Simulation summary

| Crystal | Case | Theory | Remark | Forward activation barrier from the adsorbed reactant [eV] |
|---|---|---|---|---|
| reaction Rh(Me-amd)* → Rh(CH3NC(CH3)NCH2)* + H* on Al/Rh-terminated RhAl(110) | Me-amd: N,N'-dimethylacetamidinate | r2SCAN+rVV10//rev-vdW-DF2 | the same calculation in rev-vdW-DF2 missed its lab check; the barrier may be too low, as DFT didn't follow the whole path | 0.73 |
| formation of MoO(NH)Cl3* and H* from MoO(NH2)Cl3* on the Mo/N-terminated β-Mo2N(001) slab | - | rev-vdW-DF2 | this method missed its lab check | 1.56 |